[PET-OMAD-S (machine-learned potential)] cubic GaAl3P4 (P-43m): shear modulus (VRH average) = 43.40 GPa, aggregate Young's modulus Y (VRH) = 110.6 GPa, highest Gamma-point phonon wavenumber of the calculated cell = 429.7 cm-1, alloy formation enthalpy from the F-43m parent compounds GaP and AlP = 2.882 meV/atom, Poisson's ratio from the Hill-averaged bulk and shear moduli = 0.275, H_V (empirical estimate) = 6.554 GPa
[r2SCAN] tetragonal Mo3W (P4/mmm): basal-plane ρλ = 7.261 10⁻¹⁶ Ω m², out-of-plane (c-axis) ρλ product = 7.661 10⁻¹⁶ Ω m²
[PBEsol] fluorite-type SrF2, -1.6% biaxial strain in the (001) plane: density = 4.436 g/cm^3, average nearest-neighbor distance = 2.481 Å, shortest center-to-vertex distance in the Sr coordination polyhedron = 2.481 Å, maximum first-shell Sr–neighbour separation r_max = 2.481 Å, out-of-plane strain ε_⊥ for the (001) orientation = 1.247 %; vs observed: unstrained SrF2 (fluorite, Fm-3m): density 4.277 g/cm³ (from X-ray cell)
[PBE] rock-salt LiCl (Fm-3m), +3.6% biaxial strain in the (001) plane (remark: doubtful): directionally averaged hole effective mass (harmonic mean) = 1.191 m0